Computed values

Crystal	Case	Method	Remark	Core-level Hf 4f binding-energy shift (relative to the perfect crystal) [eV]
m-HfO2	substitutional Si on the Hf site complexed with an O vacancy, charge +2, on the O site with 3 Hf at 2.04 to 2.14 Å and the O site with 4 Hf at 2.14 to 2.25 Å, atom: Hf with 6 O at 2.02 to 2.21 Å, 2.2 Å from the defect	HSE06 ΔSCF on r²SCAN geometries	such values missed their lab check, which had only other elements; the frozen core may make Hf's shifts 10 to 20% too large	0.77